DFT results

With DFT-PBEsol, we obtain for orthorhombic Al2B4CrMn3 in Pmm2, no. 25 a modulus of elasticity in shear of 170 GPa and a Young's modulus of 413 GPa.